First-principles data

HCOOH adsorbed on Ru(0001) precovered with 1.3 cod per nm², 1.59 nm² cell, cod: 1,5-cyclooctadiene by RPBE//rev-vdW-DF2 (remark: the same calculation in rev-vdW-DF2 missed its lab check on clean surfaces; the clean surface's cell may differ in width) -> weakening of adsorption relative to the clean surface (positive if weaker) 0.17 eV